Computed values

According to optB88-vdW//rev-vdW-DF2, the MoI₄ adsorbate on Mo(321) (remark: the same calculation in rev-vdW-DF2 missed its lab check on binding energies; some starts fell apart, so it may be short-lived) has a Gibbs adsorption energy within the harmonic approximation at 200 °C and 10 Pa of -5.21 eV, a Gibbs adsorption energy within the harmonic approximation at 300 °C and 10 Pa of -4.92 eV and a Gibbs adsorption energy within the harmonic approximation at 400 °C and 10 Pa of -4.62 eV.

According to optB88-vdW//rev-vdW-DF2, CH3NCH2 adsorbed on Si-terminated ZrSi2(021) (axes c < a < b) (remark: the same calculation in rev-vdW-DF2 missed its lab check on binding energies) has a Gibbs adsorption energy within the harmonic approximation at 200 °C and 10 Pa of -0.37 eV, a Gibbs adsorption energy within the harmonic approximation at 300 °C and 10 Pa of -0.09 eV and a Gibbs adsorption energy within the harmonic approximation at 400 °C and 10 Pa of 0.19 eV.

According to rev-vdW-DF2, CH₃ adsorbed on Ru/Si-terminated CsCl-type RuSi(110) (remark: this method missed its lab check on binding energies) has a Gibbs adsorption energy within the harmonic approximation at 200 °C and 10 Pa of -0.65 eV, a Gibbs adsorption energy within the harmonic approximation at 300 °C and 10 Pa of -0.43 eV and a Gibbs adsorption energy within the harmonic approximation at 400 °C and 10 Pa of -0.21 eV.

According to optB88-vdW//rev-vdW-DF2, the IrF₆ adsorbate on Ir(111) (remark: the same calculation in rev-vdW-DF2 missed its lab check on binding energies) has a Gibbs adsorption energy within the harmonic approximation at 200 °C and 10 Pa of -1.30 eV, a Gibbs adsorption energy within the harmonic approximation at 300 °C and 10 Pa of -1.06 eV and a Gibbs adsorption energy within the harmonic approximation at 400 °C and 10 Pa of -0.82 eV.